SrCaZnSb2 (100) surface in Cmc21, SrCaZnSb2 termination above SrCaZnSb2
functional: r²SCAN+rVV10
surface energy: 0.94 J/m2

La2MoO6 in I41/acd, Mo_La, growth conditions giving the lowest defect formation energy
functional: r²SCAN with HSE06 band edges
formation energy with Fermi level at valence band top (charge +3): -5.83 eV
formation energy with Fermi level at valence band top (charge +2): -3.38 eV
formation energy with Fermi level at valence band top (charge +1): -0.88 eV
formation energy with Fermi level at valence band top (charge 0): 2.48 eV

Al5C3N in P63/mmc, V_C, defect at 4f (1/3, 2/3, 0.14), optimal synthesis conditions for its formation
functional: r²SCAN with HSE06 band edges
formation energy with Fermi level in mid gap: 0.99 eV

zircon-type ZrSiO4, Ti diffusing interstitially, q = +4
functional: RPA+ on r²SCAN's orbitals
remark: In r2SCAN a form with the displaced host atom further from the guest, or the host further rearranged, lies up to 0.6 eV below the lowest compact form; this method missed its lab check
migration barrier (along [0 0 1]): 0.65 eV

LaCuTeS (010) surface in P21/c, S termination above Cu, from the bulk band edges
functional: HSE06
ionization energy: 5.52 eV

AgCu2PS4 in I-42m, V_Cu
functional: HSE06
transition level above valence band (0/-1): 0.10 eV
transition level below conduction band (0/-1): 2.43 eV

EuAuSb (10-10) surface in P63/mmc, Au (out of AuSb) termination above Sb (out of AuSb) and 2 Eu
functional: r²SCAN+rVV10
outer atoms move out from slab middle (Au): -0.47 Å

AgScSe2 in P-3m1, F on Se's site
functional: r²SCAN with HSE06 band edges
emission width at 300 K (hole capture at charge -1): 0.33 eV